Computed values

Within r2SCAN+rVV10, Rb4La3SbS8 (R-3m) is found to have a Sb 5s-band center vs. VBM (occupied states) of -7.53 eV, an electron occupation of the 5p subshell per antimony atom of 2.2, an electron occupation of the 3p subshell per sulfur atom of 4.9 and a S 3p-band center vs. VBM (occupied states) of -1.60 eV.
Within DFT-r2SCAN, Hf3Al3C5 (P6_3/mmc) is found to have a reflectivity (450 nm) of 27 %, a reflectivity (550 nm) of 26 %, a reflectivity (633 nm) of 44 % and a reflectivity (650 nm) of 47 %.